compound, system, functional, remark, Bader charge of Al (ground state) [e], "Bader charge of Al (with the core hole, counting its charge) [e]", adsorbate's gain of Bader electrons with the core hole (which overstates the charge transfer)
clean Cu(110) surface, "Al atom (in C2H6Al; bonded to 2 C, and to 5 Cu of the surface) of the adsorbed product of the step AlMe3 → AlMe2* + Me*, coverage 0.93 per nm²", r2SCAN on r2SCAN+rVV10 geometries, the product may have lower forms, 2.02, 1.15, 1.59